Calculated properties

ordered Mg0.25Zn0.75O (C2/m, monoclinic), (001) face, 11.1 Å slab | DFT (PBEsol) | specific surface energy 0.70 J/m2
2H-WS2 (P63/mmc, hexagonal), Ru-on-W substitution (Ru_W), 1 out of 8 | HSE06+D3(BJ) (remark: doubtful: it includes the strain energy of another functional's geometry) | substitution energy E_sub 3.13 eV
CuGa5O8 (copper gallium oxide) (F-43m, cubic), neutral H interstitial (H_i), supercell size: 28 atoms, reference: pure elements | BEEF-vdW (remark: doubtful: it includes the strain energy of another functional's geometry) | defect formation enthalpy ΔHf 1.59 eV
Rb-Li-Ac-Bi compound RbLi2AcBi2 (P-3m1, trigonal) | DFT (PBEsol) | incompressibility 23 GPa